At the r²SCAN level, tetragonal ordered AlSb₀.₅As₀.₅ (P4/mmm) (-1.2% uniaxial deformation along [110]) shows a D(E) averaged from about 0.2 eV below to about 0.2 eV above E_F of 0.495 states/eV per atom, an energy relative to the unstrained structure of 1.158 meV/atom and a longitudinal stress in uniaxial tension (+) or compression (−) of -1.471 GPa.